With r²SCAN+rVV10 on r²SCAN geometries, we obtain for cleavage along the (111) plane of TaN (Fm3̄m) (interlayer spacing 1.27 Å at the cut, Ta termination on one face and N on the other) (remark: not checked against measurements; in r2SCAN the structure is unstable, or nearly so, even before it's strained) a maximum traction under rigid separation (estimated at the r2SCAN peak-traction opening) of 44.6 GPa.